Calculated properties

RPA+ on r2SCAN's orbitals run on zincblende AlAs, Si hopping between interstitial positions, net charge 0 (remark: At the highest saddle the closed shell isn't the lowest electronic state; If the spin changes on the way, to 2 unpaired electrons, the barrier in r2SCAN could be as low as 0.52 eV; r2SCAN's gap at that k-point is only 0.19 eV in one structure, and the RPA is unsure at small gaps) finished: 3D migration barrier = 0.57 eV
HSE06 hybrid DFT run on rocksalt LiCl, Li diffusion via vacancies, singly negative finished: migration energy for a nearest-neighbour jump of 3.61 Å = 0.38 eV
RPA+ on HSE06's orbitals run on diamond-cubic Si, diffusion of the Al_Si-V_Si complex, net charge 0, unpaired electrons: 1 (remark: HSE06's gap at that k-point is only 0.41 eV in one structure, and the RPA is unsure at small gaps; The program warned of gap_may_close and lost_moment; this method missed its lab check) finished: 3D migration barrier = 1.65 eV
HSE06 hybrid DFT run on hexagonal BN, Mg hopping between interstitial positions, doubly positive (remark: this method missed its lab check) finished: energy barrier for diffusion within the (0 0 1) plane = 0.85 eV
r2SCAN on a learned potential's paths run on Ir2La3 (R-3), La hopping between interstitial positions, path: the easiest finished: migration barrier E_m = 0.63 eV
r2SCAN meta-GGA run on GeO2 (P42/mnm), Al migration by the interstitial mechanism, rutile, charge +3 finished: migration energy barrier along the [0 0 1] direction = 0.55 eV, upper limit of the migration energy for three-dimensional diffusion = 1.64 eV
r2SCAN meta-GGA run on zincblende GaP, K hopping between interstitial positions, singly positive finished: 3D migration barrier = 1.22 eV
HSE06 hybrid DFT run on polar orthorhombic HfO2 (Pca21), Mn hopping between interstitial positions, triply positive, unpaired electrons: 4 (remark: r2SCAN's barrier changed by +0.44 eV from the smaller supercell to the larger, so it may not be converged in the cell's size) finished: migration energy barrier along the [0 0 1] direction = 2.36 eV